Computed values

α-cristobalite SiO₂(101) surface with 4.9 single silanol groups/nm², reaction O-Ga(NMe2)2* + H2O → O-Ga(NMe2)(OH)* + HNMe2 (co-reactant's ligand exchange; following O-H* + Ga(NMe2)3 → O-Ga(NMe2)2* + HNMe2; the grafted Ga is bonded to one O and one OH of the surface), 1.63 nm² supercell; r²SCAN+rVV10; transition-state ν_imag (lower bound) 433 1/cm